With GGA-PBEsol, we obtain for MoN7W6 (P-6m2, #187) ((11-20) in-plane biaxial strain of +1%) a strain perpendicular to the (11-20) plane of -0.688 %.

Calculations on SrZrO3 (R3m) with GGA-PBEsol (remark: without LO-TO splitting) yield a maximum zone-center phonon frequency (no LO-TO splitting) of 574 1/cm.

Calculations on Mo3N4Ta3 (P4mm, #99) with revPBE yield a near-Fermi-level density of states (DOS, window half-width ≈ 0.2 eV) of 0.307 states/eV per atom.

With r2SCAN+SOC, we obtain for Li7O6Sb (R3, #146) a calculated band-gap energy of 4.57 eV.